Simulation summary

* low-density a-InGaZnO<sub>4</sub> (ρ = 4.75 g/cm³), Ga atom (bonded to 4 O at 1.81 to 1.93 Å), defect-free, quenched sample 1: LAK on r²SCAN geometries (remark: such values missed their lab check; a learned potential made the glass) ⁷¹Ga QCC (C_Q) 18.1 MHz